{"formula": "Si", "case": "Rh_i, energetically preferred configuration in each charge state", "xc": "DFT-HSE06", "relaxation volume ΔV_rel of the 0 charge state [Å3]": 4.1, "biaxial strain coefficient of the defect formation energy ((001) plane, tensile positive), lowest value over all orientations, charge state 0 [meV/%]": -50, "largest (most positive or least negative) strain derivative of the formation energy among defect orientations, (001) biaxial tension, q = 0 [meV/%]": 7, "minimum ∂E_form/∂ε over orientations, uniaxial tension along [110] with lateral relaxation, charge state 0 [meV/%]": -23, "strain derivative of the defect formation energy for uniaxial stress along [110] (tensile strain positive), charge state 0, maximum over defect orientations [meV/%]": 13}
{"formula": "amorphous 5:1:3 indium-gallium-zinc oxide", "case": "O atom (bonded to 3 In and 1 Zn; 2.70 Å from the defect) at interstitial H (charge -1; as H on metal; nearest metals Zn at 1.7 Å, Zn at 1.8 Å, Zn at 1.9 Å, In at 3.3 Å and In at 3.3 Å)", "xc": "DFT-r2SCAN", "remark": "such values missed their lab check; a learned potential made the glass; usually not the lowest form at this charge", "NQCC C_Q for ¹⁷O [MHz]": 2.25, "EFG asymmetry parameter η": 0.08}
{"formula": "gas-phase abstraction reaction of HfI4 with SiH3 to give HfI3 and SiH3I", "xc": "ωB97X-D3(BJ)", "molar reaction entropy ΔrS at T = 298 K and p = 1 bar [J/(mol K)]": 23.4, "zero-point energy correction to the reaction enthalpy [kJ mol⁻¹]": 8.9}
{"formula": "CdTe", "xc": "PBEsol (partly with r2SCAN force constants) + Boltzmann transport (3- and 4-phonon scattering)", "remark": "well above measurements, though those samples conduct poorly", "isotopically pure lattice thermal conductivity at 300 K [W m-1 K-1]": 6.31}
{"formula": "GaN", "case": "(Va_Ga–Sn_Ga) defect complex, charge -1, spin 1/2, about C1 symmetry, nucleus: N with 4 Ga at 1.94 to 1.96 Å, 2.97 Å from the atom with the most spin, the lower in isotropic coupling's size of 2 such", "xc": "r2SCAN on HSE06 geometries", "remark": "in a test radical the isotropic part was over 25% off the all-electron value", "isotropic part of the nitrogen-14 hyperfine tensor [MHz]": 5.48, "b(¹⁴N) in A∥ = a + 2b [MHz]": 2.10}
{"formula": "2H-WSe2 (P63/mmc) with a substitutional Nb_W density of 3.2×10²⁰ cm⁻³ (2% of the W sublattice)", "case": "bulk layered compound, periodic impurities in the neutral charge state, lattice vectors from r2SCAN+rVV10 before doping, SOC off", "xc": "TASK on r2SCAN+rVV10 geometries", "remark": "the same calculation in HSE06 missed its lab check", "hole optical mass from rigid-band filling of the pure host to the same carrier concentration [m₀]": 0.819, "unscreened plasma energy Ep for an equal density of holes in the frozen band structure of the undoped crystal [eV]": 0.737}
{"formula": "nickel cluster containing 3 atoms, supported on rhodium(111)", "case": "most stable flat-lying geometry", "xc": "DFT-PBEsol", "minimum Ni-Ni interatomic distance in the cluster [Å]": 2.40, "nearest-neighbour distance to surface Rh [Å]": 2.41, "qB(cluster) [e]": 0.35, "net Hirshfeld spin moment of the cluster [μ_B]": 1.8, "binding energy of the cluster to the surface, relative to the free cluster in the same frozen geometry (positive if bound) [eV]": 8.35}
{"formula": "ZnO", "case": "Mn_Zn, charge +1, spin 2, about Cs symmetry, nucleus: Zn with 4 O at 1.95 to 2.00 Å, 3.28 Å from the atom with the most spin", "xc": "r2SCAN on HSE06 geometries", "remark": "the isotropic part lacks core polarization", "isotropic hyperfine coupling constant of ⁶⁷Zn [MHz]": 1.79, "axial hyperfine parameter b(⁶⁷Zn) (where A∥ = a + 2b) [MHz]": 0.20}
{"formula": "α-cristobalite SiO2(101) surface with 4.9 single silanols/nm²", "case": "etch step (*O)3Si(OH) + H2O(g) + NH3(g) → (*O)2Si(OH)2 + *OH + NH3(g) (H2O breaking the Si-O back bond, with NH3 as the proton's relay), in-plane cell area of 1.63 nm²", "xc": "r2SCAN+rVV10", "calculated pre-reaction bandgap of the thin slab with surface states [eV]": 6.71, "calculated E_LUMO − E_HOMO of the reacted thin slab (surface states counted, any gas product removed) [eV]": 6.48}
{"formula": "elementary step SiHN(C(CH3)(NCH3))(CH3)* → SiH* + Me-amd* on NiSi(111) with mixed Ni/Si termination", "case": "Me-amd: N,N'-dimethylacetamidinate", "xc": "harmonic transition-state theory on r2SCAN+rVV10//rev-vdW-DF2", "remark": "the same calculation in rev-vdW-DF2 missed its lab check on barriers; the surface itself rearranges; the saddle has no imaginary mode on a rigid slab", "decadic logarithm of the forward rate coefficient in s⁻¹ at 200 °C": 11.3, "decadic logarithm of the forward rate coefficient in s⁻¹ at 300 °C": 11.8, "decadic logarithm of the forward rate coefficient in s⁻¹ at 400 °C": 12.1}
{"formula": "YSi", "sg": "Cmcm, #63", "case": "0.2 at% Y above stoichiometry", "xc": "PBEsol + transition-state theory with r2SCAN vibrations", "remark": "the same calculation in r2SCAN missed its lab check on diffusion in compounds; a lower path may exist", "Arrhenius activation energy of the c-axis mass-transport diffusion coefficient of Y (not the tracer coefficient) at 300 °C [eV]": 2.41, "log₁₀(Dc / cm² s⁻¹) for net Y transport at 100 °C (non-tracer)": -35.7, "log₁₀(Dc / cm² s⁻¹) for net Y transport at 300 °C (non-tracer)": -24.4, "log₁₀(Dc / cm² s⁻¹) for net Y transport at 400 °C (non-tracer)": -21.2}
{"formula": "Hf(0001)/w-GaN(0001)/Hf(0001) junction in short circuit", "case": "8 cation planes thick, hcp Hf strained to fit the film, single domain", "xc": "r2SCAN+rVV10", "remark": "not checked against measurements; an interface reacted", "zero-field Pz of the mid-film structure (layered hexagonal reference) [μC/cm²]": 136.8, "mid-film electric displacement [μC/cm²]": 140.4, "out-of-plane strain at the film center relative to bulk with the same in-plane lattice parameters [%]": 0.0}
{"formula": "polar orthorhombic (Pca21) ZrO2 with Al on 6.25% of the cation sites and compensating vacancies on 1.56% of the O sites", "case": "(001) film at -2% biaxial strain, one quasi-random Zr30Al2O63 cell", "xc": "DFT (LDA)", "remark": "not checked against measurements", "cell length a [Å]": 5.086, "unit-cell dimension along the b axis [Å]": 4.900, "lattice parameter c [Å]": 5.087}
{"formula": "amorphous In-Ga-Zn oxide (In:Ga:Zn = 1:3:2)", "case": "Ga atom (neighbours O at 1.85, 1.86, 1.86 and 1.91 Å; nearest metal In at 3.12 Å; 4.57 Å from the defect) at an O vacancy (charge +1; the missing O was bonded to 2 In and 2 Zn; nearest metals In at 2.0 Å, Zn at 2.1 Å, Zn at 2.3 Å, In at 2.8 Å and Zn at 3.2 Å)", "xc": "LAK on r2SCAN geometries", "remark": "not checked against measurements; a learned potential made the glass; the isotropic part lacks core polarization; this form is never the stable one in HSE06", "Ga-69 isotropic HFCC [MHz]": 131, "⁶⁹Ga principal HFCC (smallest in magnitude) [MHz]": 126, "⁶⁹Ga HFC tensor principal value of intermediate magnitude [MHz]": 126, "largest-magnitude ⁶⁹Ga A-tensor principal component [MHz]": 143}
{"formula": "Al5Mo", "sg": "R-3c, #167", "case": "Mo on Al's site paired with interstitial Al, lowest-energy configuration found", "xc": "PBEsol + dilute-defect thermodynamics with r2SCAN vibrations", "remark": "not checked against measurements", "base-10 logarithm of the equilibrium number of defects per lattice site at 400 °C in the stoichiometric compound": -41.3, "log10 of the equilibrium defect concentration per lattice site at 400 °C with 0.2 at.% excess Al": -45.0, "log10 of the equilibrium defect concentration per lattice site at 400 °C with 0.2 at.% excess Mo": -31.4}
{"formula": "substrate-free TiO2 film (tetragonal rutile, P42/mnm) with (110) orientation and 2 layers of cations", "case": "adsorbate-free", "xc": "r2SCAN+rVV10", "remark": "not checked against measurements", "γ_surf (mean of both faces) [J/m2]": 0.72, "absolute value of the vacuum-level discontinuity across the film [eV]": 0.00}
{"formula": "gas-phase dissociative electron attachment e⁻ + GeMeF2 → GeMeF + F⁻", "xc": "r2SCAN-D4//ωB97X-D3(BJ)", "remark": "not checked against measurements", "0 K thermochemical threshold energy [eV]": 0.78}
{"formula": "reduced-density amorphous InGaZnO4 (ρ = 5.53 g cm⁻³)", "case": "In atom (bonded to 6 O; to 5 O without the defect; 2.63 Å from the defect) at interstitial H (charge +1; as a hydroxyl; nearest metals In at 2.6 Å, Zn at 2.7 Å, In at 2.8 Å, Ga at 3.0 Å and In at 3.1 Å)", "xc": "LAK on r2SCAN geometries", "remark": "such values missed their lab check, which had only other elements; a learned potential made the glass", "quadrupole coupling constant C_Q of ¹¹⁵In [MHz]": -278}
{"formula": "aqueous cleavage of the Si-N bond of Si(NH2)2-NH in the ring Si(NH2)2NH(SiH2NH) (a cluster model of silicon nitride) by F⁻", "case": "3 additional explicit H₂O, etchant at 1 mol L⁻¹, associative reaction path", "xc": "r2SCAN-D4/SMD//B3LYP-D4", "remark": "this method missed its lab check", "ΔGRC relative to isolated reactants (T = 25 °C) [kJ mol⁻¹]": 27.3, "free energy of the Si–F bond-forming transition state TS1 relative to the isolated reactants at 25 °C [kJ mol⁻¹]": 49.5, "G(first intermediate, adduct) − G(separated reactants) at 25 °C [kJ mol⁻¹]": 13.4, "Gibbs free energy of the second transition state (H transfer) relative to the separated reactants at 25 °C [kJ mol⁻¹]": 14.8, "G(INT2, adduct) − G(separated reactants) at 25 °C [kJ mol⁻¹]": 11.5, "Gibbs energy ΔG of the post-reactive complex relative to the reactants at infinite separation (25 °C) [kJ mol⁻¹]": -65.7}
{"formula": "the gas-phase dissociative ionization e⁻ + GeF(NH2)2 → GeF(NH2) + NH2⁺ + 2 e⁻", "xc": "PBE0-D3(BJ)//ωB97X-D3(BJ)", "remark": "not checked against measurements", "0 K thermochemical threshold energy [eV]": 12.50}
{"formula": "vacant O site near the boundary between SiO2 and GaN(1-100)", "case": "within a-SiO2, 2.2 Å beyond interface 2, first shell of 2 Si", "xc": "DFT-HSE06", "remark": "one site in one model; shallow levels aren't counted", "equilibrium charge state with EF = E_VBM of GaN [e]": 2, "most stable defect charge when the Fermi energy is at the bottom of the GaN conduction band [e]": 0.00}
{"formula": "gaseous Co(dmap)2", "case": "dmap: 1-dimethylamino-2-propoxo", "xc": "ωB97M-V//PBE0-D3(BJ)", "ground-state 2S+1": 2}
{"formula": "Na single atom on free-standing 1H-phase MoS2 monolayer with one Re dopant occupying one Mo site", "case": "at the highest point of the minimum-energy path through the sheet", "xc": "r2SCAN+rVV10", "distance of the atom from the monolayer mid-plane [Å]": 0.00, "Bader charge of Na [e]": 0.77, "Hirshfeld atomic spin moment, Na [μ_B]": 0.03, "N↑ − N↓ [μ_B]": 0, "shortest sodium–rhenium distance [Å]": 2.36, "shortest sodium–sulfur distance [Å]": 2.36}
{"formula": "reaction Mo(CH2CHCH2)Cp(CO)2* → Mo(CH2CHCH)Cp(CO)2* + H* on Mo(110) precovered with 11.4 H per nm²", "case": "A = 1.75 nm²", "xc": "harmonic transition-state theory on rev-vdW-DF2", "remark": "this method missed its lab check on clean surfaces' barriers; an adsorbed state may be short-lived; may be too fast, as any rise to the separated fragments isn't counted", "decadic logarithm of the forward rate coefficient in s⁻¹ at 200 °C": 9.6, "decadic logarithm of the forward rate coefficient in s⁻¹ at 300 °C": 10.2, "decadic logarithm of the forward rate coefficient in s⁻¹ at 400 °C": 10.7}
{"formula": "wurtzite AlN alloyed with Mg and Ta at 4.17% and 2.08% of the cation sites, respectively", "case": "zero pressure, single Al45Mg2TaN48 SQS realization, uniform (no nucleation or domain walls) switching through the layered hexagonal structure", "xc": "DFT-PBEsol", "remark": "not checked against measurements", "ferroelectric switching energy barrier [meV per formula unit]": 163.4, "energy of the polarization-reversed state with respect to the starting state, for a fixed dopant arrangement [meV per formula unit]": 1.1, "spontaneous polarization Ps (half the switched charge along c) [μC/cm²]": 131.3}
{"formula": "GeCl3⁺ + SiCl3 + 2e⁻ channel in electron ionization of gas-phase Ge(SiCl3)Cl3", "xc": "ωB97M-V//ωB97X-D3(BJ)", "remark": "not checked against measurements", "0 K thermochemical threshold energy [eV]": 11.42}
{"formula": "reaction Co(acac)2(g) + 2 SiH3Cl(g) → CoSi2(s) + 2 CH3CCH(g) + 2 HCHO(g) + 2 CO(g) + 3 H2(g) + 2 HCl(g)", "case": "acac: acetylacetonate", "xc": "RPBE//rev-vdW-DF2", "remark": "this method missed its lab check, putting depositions too far uphill", "ΔEel for the reaction [eV]": 7.17, "ΔG_rxn (200 °C, each gas at 1 bar) [eV]": 0.78, "ΔG_rxn (300 °C, each gas at 1 bar) [eV]": -0.38, "ΔG_rxn (400 °C, each gas at 1 bar) [eV]": -1.54}
{"formula": "Al3Nb", "sg": "I4/mmm, #139", "case": "D0_22 structure, 0.2 at.% excess Al", "xc": "PBEsol + transition-state theory with r2SCAN vibrations", "remark": "the same calculation in r2SCAN missed its lab check on diffusion in compounds; leaves out a mechanism that could be faster; a lower path may exist", "local Arrhenius slope −kB ∂ln D/∂(1/T) at 300 °C for net-transport, non-tracer D of whole formula units along c [eV]": 5.73, "common logarithm of the c-axis net-transport diffusivity (not the tracer value) of whole formula units in cm²/s at 100 °C": -76.7, "common logarithm of the c-axis net-transport diffusivity (not the tracer value) of whole formula units in cm²/s at 300 °C": -49.7, "common logarithm of the c-axis net-transport diffusivity (not the tracer value) of whole formula units in cm²/s at 400 °C": -42.2}
{"formula": "gas-phase reaction BMe2(SMe) → BMe2 + SMe", "xc": "CCSD(T)//PBE0-D3(BJ)", "remark": "not checked against measurements", "enthalpy of bond dissociation at 298 K [kJ mol⁻¹]": 443.5}
{"formula": "clean tungsten (110) surface", "case": "reaction [C2H5O]* + Hf(NEtMe)4 → NEtMe* + [C2H5O]Hf(NEtMe)3 (Hf(NEtMe)4 = tetrakis(ethylmethylamido)hafnium) at a full inhibitor layer of ethanol (bound by EtOH → C2H5O* + ½ H2; 6.7 per nm²), in-plane cell area 1.48 nm², pressure of the gas 10 Pa", "xc": "transition-state theory on rev-vdW-DF2//r2SCAN+rVV10", "remark": "not checked against measurements; a structure isn't fully relaxed; an inhibitor lifts off the surface, over an unknown barrier; from a constrained structure, not a true saddle; with estimated vibrations", "log k (base 10, k in s⁻¹) for the surface reaction from the adsorbed state at 250 °C": -37.8}
{"formula": "gas-phase dissociation TiEtCl2 → TiCl2 + C2H5", "xc": "CCSD(T)//ωB97X-D3(BJ)", "remark": "not checked against measurements", "bond dissociation energy D_0 [eV]": 2.51}
{"formula": "free-standing (110) slab of polar orthorhombic (Pca21) Hf0.5Zr0.5O2 with 8 cation layers", "case": "polar axis along c, alternating Hf and Zr planes, 1 HF adsorbed per 37 Å² surface cell on each side", "xc": "r2SCAN+rVV10", "remark": "not checked against measurements", "average bond distance of surface fluorine coordinated by 1 cation [Å]": 1.96, "avg. Bader charge of surface F (1-fold cation-coordinated) [e]": -0.74, "average surface M–O_3c bond length [Å]": 2.10, "mean net Bader charge of surface O coordinated to 3 metal atoms [e]": -1.30, "average M–OH bond length for surface OH coordinated to 2 cations [Å]": 2.20, "mean Bader charge of surface μ_2-OH [e]": -0.69}